DFT results

* chalcopyrite CuGaS2, Ge_Ga defect, 1-in-8 replacement: HSE06 (remark: doubtful: it includes the strain energy of another functional's geometry) substitution energy 2.42 eV
* ordered AgGe0.5Si0.5Te2 (Fmm2, #42), Au_Ge defect, 1-in-4 replacement: PBEsol+D3 (remark: doubtful: it includes the strain energy of another functional's geometry) substitution energy 0.76 eV
* ScRh3B4 (P63/m, #176), Mg_Sc defect, 1-in-4 replacement: PBEsol substitution energy 2.13 eV
* Co2WSi2 (I4/mmm, #139), Nb_W defect, 1-in-5 replacement: r2SCAN substitution energy -2.25 eV
* A15 Nb3Sn (Pm-3n), Ca substituting for Sn, 1 in 8: MS-B86bl (remark: doubtful: it includes the strain energy of another functional's geometry) substitution energy 4.14 eV
* Pt2Ag (I4/mmm, #139), Au_Pt defect, 1-in-18 replacement: r2SCAN substitution energy -0.05 eV
* PbSnSe2 (P2/m, #10), P_Se defect (site 4 of 4), 1-in-16 replacement: MS0 (remark: doubtful: it includes the strain energy of another functional's geometry) substitution energy 1.03 eV
* Y2AuZn7 (C222, #21), Al_Zn defect (site 2 of 5), 1-in-21 replacement: PET-OMAD-S (machine-learned potential) substitution energy -0.25 eV
* AuIn2 (Fm-3m), Ir substituting for In, 1 in 16: MACE-MPA-0 (machine-learned potential) substitution energy 1.88 eV
* Bi3InS6 (Cmc21), P substituting for S (site 1 of 4), 1 in 24: r2SCAN substitution energy 1.96 eV
* ZrWCoSi2 (I-4m2, #119), Mn_W defect, 1-in-5 replacement: PBEsol substitution energy -1.52 eV
* CaAl2Se4 (Cccm), In substituting for Al, 1 in 12: SevenNet-0 (machine-learned potential) substitution energy 1.11 eV